Simulation summary

* the second intermediate in the aqueous cleavage of the Si-N bond of Si(NH2)3-NH2 (a cluster model of silicon nitride) by water (helped by H3PO4), 3 further explicit waters, etchant at 1 mol/L, associative path; at this point: adduct: B3LYP-D4/C-PCM interatomic distance between Si and O in the new bond 1.677 Å, ∠(new ligand–central atom–leaving group) 91 °
* second transition state in the aqueous cleavage of the Si-O bond of Si(CH3)2-O in the ring Si(CH3)2O(SiH2O)2 (a cluster model of a low-k organosilicate) by HF2⁻, 3 further explicit waters, etchant at 1 mol/L, associative path; at this point: Si-O breaks and H transfer: B3LYP-D4/C-PCM r(Si–O_leaving) 2.236 Å, modulus of the imaginary frequency ω_i 113 cm^-1